Computed values

crystal  space group  method  computed smallest direct gap [eV]
Ga2Al3BN6  R3  PBEsol+D3(BJ)  3.339